Calculations on a C atom (bonded to 3 H and C; one of 2 alike) of intact adsorbed AlMe2(OiPr) on SiO2(0001) (α-quartz, 9.7 geminal silanols/nm²) (coverage 0.70 per nm²) with HSE06 ΔSCF on r²SCAN+rVV10 geometries (remark: not checked against measurements) yield a ΔEB(C 1s) vs. C bonded to 3 H and C in AlMe2(OiPr)(g) of -0.46 eV.